LuHBr2 in P63/mmc, No. 194 | r²SCAN+D3(BJ) | hole effective mass (harmonic mean over directions): 1.327 m_0
SnCdLiNaS3Se in P1, No. 1 | DFT-r2SCAN (remark: doubtful) | hole effective mass (harmonic mean over directions): 1.876 m_0
CsRbHOI in Cm | DFT (LDA) (remark: doubtful) | hole effective mass (harmonic mean over directions): 2.981 m_0
Al2IClBr4 in P1 | r²SCAN+D3(BJ) | hole effective mass (harmonic mean over directions): 1.250 m_0
NbLu3O7 in Cmcm, No. 63 | DFT-r2SCAN | hole effective mass (harmonic mean over directions): 3.191 m_0
CuKS in P63/mmc, No. 194 | DFT-r2SCAN | hole effective mass (harmonic mean over directions): 0.326 m_0
GaAl2P3Ge3S3 in P31m, No. 157 | HSE06+D3(BJ) | hole effective mass (harmonic mean over directions): 0.359 m_0 | G_H: 28.47 GPa | modulus of elasticity (Hill average): 69.93 GPa | frequency of the highest optical mode at Γ in the computed cell: 454.4 cm^-1 | mixing energy relative to AlPGeS and GaPGeS in the P3m1 structure: -2.325 meV atom⁻¹ | Poisson's ratio (Voigt–Reuss–Hill average): 0.228
LaRbSeTe in R3m, No. 160 | TASK | hole effective mass (harmonic mean over directions): 0.759 m_0
Ga2HgS2Se2 in C2, No. 5 | DFT-r2SCAN | hole effective mass (harmonic mean over directions): 0.360 m_0
AuNaS3 in C2/c, No. 15 | DFT (LDA) | hole effective mass (harmonic mean over directions): 1.054 m_0
ordered Sc0.5In0.5N in P2/m, No. 10 | DFT-r2SCAN | hole effective mass (harmonic mean over directions): 0.620 m_0 | G_H: 118.9 GPa | modulus of elasticity (Hill average): 297.3 GPa | Poisson's ratio (Voigt–Reuss–Hill average): 0.250 | longitudinal wave speed c_L in a polycrystal: 7.440 km/s
CdPbBaO2Cl2 in Cm, No. 8 | DFT-r2SCAN | hole effective mass (harmonic mean over directions): 2.072 m_0